Calculated properties

DD-PBE0 on HSE06 geometries run on monoclinic ZrO₂, Ti–Ge complex (Ti_{Zr}–Ge_{Zr}), charge +1, spin 1/2, about C1 symmetry, nucleus: O with 1 Ge at 1.88 Å, 2 Zr at 2.26 to 2.77 Å and 1 Ti at 2.44 Å, 2.3 Å from the atom with the most spin (remark: a lower, rearranged state exists) finished: isotropic ¹⁷O hyperfine coupling a = -48.4 MHz, axial ¹⁷O hyperfine coupling b (A∥ = a + 2b) = -41.0 MHz, quadrupole coupling eQVzz/h of ¹⁷O = 5.60 MHz, net spin on the atom (in its Voronoi cell) = 0.253 electrons
r²SCAN on HSE06 geometries run on alpha-Al2O3 (R-3c), Ge on Al's site next to Zn on Al's site, charge +1, spin 1/2, about C1 symmetry, nucleus: O with 3 Al at 1.87 to 1.94 Å and 1 Zn at 2.08 Å, 2.58 Å from the atom with the most spin (remark: in a test radical the isotropic part was over 25% off the all-electron value) finished: isotropic ¹⁷O hyperfine coupling a = -32.5 MHz, axial ¹⁷O hyperfine coupling b (A∥ = a + 2b) = -30.2 MHz
PBEsol on HSE06 geometries run on monoclinic HfO₂, W–Ca complex (W_{Hf}–Ca_{Hf}), charge -1, spin 1/2, about C1 symmetry, nucleus: O with 1 W at 1.94 Å and 2 Hf at 2.14 to 2.16 Å, 1.94 Å from the atom with the most spin finished: isotropic ¹⁷O hyperfine coupling a = 3.06 MHz, axial ¹⁷O hyperfine coupling b (A∥ = a + 2b) = -4.81 MHz, quadrupole coupling eQVzz/h of ¹⁷O = -2.34 MHz, net spin on the atom (in its Voronoi cell) = 0.035 electrons
r²SCAN on HSE06 geometries run on hafnium zirconium oxide HfZrO₄ (Pc, No. 7), W–Al complex (W_{Hf}–Al_{Zr}), polar orthorhombic phase, Hf and Zr in alternate (001) planes, charge 0, spin 1/2, about C1 symmetry, nucleus: O with 1 W at 1.97 Å, 1 Hf at 2.19 Å and 1 Zr at 2.26 Å, 1.97 Å from the atom with the most spin (remark: in a test radical the isotropic part was over 25% off the all-electron value) finished: isotropic ¹⁷O hyperfine coupling a = -2.52 MHz, axial ¹⁷O hyperfine coupling b (A∥ = a + 2b) = -5.26 MHz
PBEsol on HSE06 geometries run on low quartz (SiO₂), Hf–C complex (Hf_{Si}–C_{Si}), charge +1, spin 1/2, about C1 symmetry, nucleus: O with 2 Si at 1.60 to 1.62 Å, 2.52 Å from the atom with the most spin finished: isotropic ¹⁷O hyperfine coupling a = -0.66 MHz, axial ¹⁷O hyperfine coupling b (A∥ = a + 2b) = -19.4 MHz, quadrupole coupling eQVzz/h of ¹⁷O = -4.21 MHz, net spin on the atom (in its Voronoi cell) = 0.115 electrons
r²SCAN on HSE06 geometries run on cubic Y₂O₃ (Ia-3, No. 206), Si at the Y position (Si_{Y}), charge 0, spin 1/2, on the Y site with 6 O at a mean 2.28 Å, about C1 symmetry, nucleus: O with 4 Y at 2.23 to 2.30 Å, 4.26 Å from the atom with the most spin, mean of 2 alike (remark: this charge is never the stable one; in a test radical the isotropic part was over 25% off the all-electron value) finished: isotropic ¹⁷O hyperfine coupling a = -19.3 MHz, axial ¹⁷O hyperfine coupling b (A∥ = a + 2b) = -3.64 MHz
HSE06 run on hexagonal La₂O₃, Si–Ge complex (Si_{La}–Ge_{La}), charge +1, spin 1/2, about C1 symmetry, nucleus: O with 1 Ge at 1.87 Å and 5 La at 2.76 to 3.01 Å, 1.87 Å from the atom with the most spin (remark: this charge is never the stable one) finished: isotropic ¹⁷O hyperfine coupling a = -47.1 MHz, axial ¹⁷O hyperfine coupling b (A∥ = a + 2b) = -22.2 MHz, quadrupole coupling eQVzz/h of ¹⁷O = -4.61 MHz, field-gradient asymmetry η = 0.01, net spin on the atom (in its Voronoi cell) = 0.135 electrons, net s spin on the atom (in its PAW sphere) = 0.006 electrons
HSE06 run on β-Ga₂O₃, vanadium at the Ga position, charge 0, spin 1, on the Ga site with 6 O at a mean 2.00 Å, about Cs symmetry, nucleus: O with 2 Ga at 1.83 to 1.94 Å and 1 V at 1.98 Å, 1.98 Å from the atom with the most spin, mean of 2 alike finished: isotropic ¹⁷O hyperfine coupling a = 2.49 MHz, axial ¹⁷O hyperfine coupling b (A∥ = a + 2b) = 1.08 MHz, quadrupole coupling eQVzz/h of ¹⁷O = 4.23 MHz, field-gradient asymmetry η = 0.79, net spin on the atom (in its Voronoi cell) = 0.024 electrons, net s spin on the atom (in its PAW sphere) = -0.001 electrons
HSE06 run on HfSiO4 (I41/amd), Ti on Hf's site next to a vacancy of Hf, charge -1, spin 1/2, about C1 symmetry, nucleus: O with 1 Si at 1.63 Å and 2 Hf at 2.11 to 2.33 Å, 2.69 Å from the atom with the most spin (remark: this charge is never the stable one) finished: isotropic ¹⁷O hyperfine coupling a = -8.37 MHz, axial ¹⁷O hyperfine coupling b (A∥ = a + 2b) = -7.10 MHz, quadrupole coupling eQVzz/h of ¹⁷O = 3.05 MHz, field-gradient asymmetry η = 0.84, net spin on the atom (in its Voronoi cell) = 0.038 electrons, net s spin on the atom (in its PAW sphere) = 0.001 electrons